Calculations on trigonal Sc₆O [P-31m] (uniaxially strained by -1.5% along [0001]) with DFT (r2SCAN) yield a mean transverse strain of 0.307 %.

Calculations on rhombohedral Bi₃SbSe₂Te₄ [R3m] (uniaxially strained by +1.5% along [1-100]) with r2SCAN+D3(BJ) yield a mean transverse strain of -0.507 %.

With DFT (r2SCAN), we obtain for rhombohedral ordered Sc₀.₅Ga₀.₅N [R-3m] (uniaxially strained by -2% along [0001]) a mean transverse strain of 0.369 %.

With DFT-PBEsol, we obtain for trigonal YScAlN₃ [P3m1] (uniaxially strained by +2% along [0001]) a mean transverse strain of -0.359 %.

With DFT (r2SCAN), we obtain for tetragonal LaAgOSe [P4/nmm] (uniaxially strained by -2% along [001]) a mean transverse strain of 0.526 %.

With DFT-PBEsol, we obtain for tetragonal LaCoNiAs₂ [I-4m2] (uniaxially strained by -2% along [001]) a mean transverse strain of 0.663 %.

With DFT (r2SCAN), we obtain for trigonal Ge₅Si₂C [P3m1] (uniaxially strained by -1.5% along [11-20]) a mean transverse strain of 0.315 %.

Calculations on tetragonal GaAl₄P₂As₃ [I-4m2] (uniaxially strained by +0.75% along [110]) with DFT (r2SCAN) yield a mean transverse strain of -0.236 %.

With hybrid DFT (HSE06), we obtain for trigonal AlB₂P₃ [P3m1] (uniaxially strained by -0.75% along [0001]) a mean transverse strain of 0.127 %.

Calculations on rhombohedral ScZn₂SbO₆ [R3] (uniaxially strained by +1.2% along [0001]) with DFT (r2SCAN) yield a mean transverse strain of -0.303 %.

Calculations on trigonal Co₂Zn₂Ge [P-3m1] (uniaxially strained by -0.8% along [11-20]) with DFT (r2SCAN) yield a mean transverse strain of 0.263 %.

Calculations on delafossite PdCoO₂ (uniaxially strained by +1.5% along [0001]) with DFT (r2SCAN) yield a mean transverse strain of -0.411 %.